{"formula": "Ti4Ni2Al5", "sg": "P2/m, No. 10", "xc": "HSEsol", "computed band gap [eV]": 0.00}
{"formula": "Ru5CoAl6", "sg": "P4/mmm, No. 123", "xc": "r2SCAN", "density of states N(E) averaged over approximately EF ± 0.4 eV [states/eV per atom]": 0.675}
{"formula": "La5InTe4", "sg": "I4/m, No. 87", "case": "neutral missing Te atom (v_Te), relative to the pure elements, supercell of 30 atoms", "xc": "MACE-MPA-0 (machine-learned potential)", "formation energy E_f [eV]": 4.11}
{"formula": "Al7P2As5", "sg": "Imm2", "case": "Si substituting for As (site 3 of 3), 1 in 10", "xc": "LDA", "remark": "doubtful: it includes the strain energy of another functional's geometry", "energy of substitution [eV]": 2.27}
{"formula": "LiLa2FeO6", "sg": "R-3, No. 148", "case": "P at the Fe position (P_Fe), 1 out of 4", "xc": "MS0", "remark": "not the ground state", "total magnetic moment per cell [μ_B]": 9.001, "largest local magnetic moment (spin contribution) [μ_B]": 2.368}
{"formula": "Mg3AuAg2", "sg": "P4/mmm, No. 123", "case": "(101)-oriented surface, film thickness 9.3 Å", "xc": "LDA", "density of states N(E) averaged over approximately EF ± 0.2 eV [states/eV per atom]": 0.346}
{"formula": "CaHgSn", "sg": "P63mc, No. 186", "case": "(10-10)-oriented surface, film thickness 8.3 Å", "xc": "r2SCAN+SOC", "workfunction [eV]": 4.09}
{"formula": "FeCo8", "sg": "I4/mmm, No. 139", "xc": "optPBE-vdW", "net magnetization [Bohr magnetons per atom]": 1.70}
{"formula": "Au4InSn2", "sg": "Pbam, No. 55", "case": "(010)-oriented surface, film thickness 15.6 Å", "xc": "LDA", "workfunction [eV]": 4.66}
{"formula": "ordered HgS0.25Se0.5Te0.25", "sg": "I-42m, No. 121", "case": "neutral Hg antisite on the Se site (Hg_Se), cell size N_atoms = 32", "xc": "PBEsol", "computed energy separation between the highest filled and lowest empty states [eV]": 0.000}
{"formula": "ordered Rb0.5K0.5CdAs", "sg": "P-3m1, No. 164", "xc": "PBEsol", "elastic constant C44 [GPa]": 12.42, "Voigt-Reuss-Hill Poisson ratio ν_VRH": 0.243, "longitudinal acoustic velocity (polycrystalline average) [km/s]": 3.358, "vt (polycrystal) [km/s]": 1.958, "Debye temperature ΘD from the average sound velocity [K]": 207.2}
{"formula": "rhombohedral BiFeO3", "sg": "R3c, No. 161", "case": "Mo at the Fe position (Mo_Fe), 1 out of 6", "xc": "r2SCAN+rVV10", "total magnetic moment per cell [μ_B]": 2, "largest local magnetic moment (spin contribution) [μ_B]": 3.897}
{"formula": "Fe2Co3Ni3", "sg": "P-1, No. 2", "xc": "MACE-MPA-0 (machine-learned potential)", "volume [Å³/atom]": 11.2}
{"formula": "HgZn5S4Se2", "sg": "P3m1, No. 156", "case": "As at the S position (As_S) (site 1 of 4), 1 out of 16", "xc": "HSE06", "remark": "doubtful: the run may have ended in a false, metastable or unconverged electronic or spin state", "computed largest spacing between adjacent energy levels near the Fermi level [eV]": 1.636, "total magnetic moment per cell [μ_B]": 0.000, "largest local magnetic moment (spin contribution) [μ_B]": 0.074}
{"formula": "AgInGa2", "sg": "P4/mmm, No. 123", "case": "neutral Ag antisite on the In site (Ag_In), cell size N_atoms = 32", "xc": "r2SCAN", "density of states N(E) averaged over approximately EF ± 0.4 eV [states/eV per atom]": 0.368}
{"formula": "Ca2PtNiN", "sg": "P4/mmm, No. 123", "case": "Pd at the Pt position (Pd_Pt), 1 out of 6", "xc": "rev-vdW-DF2", "density of states N(E) averaged over approximately EF ± 0.4 eV [states/eV per atom]": 0.401}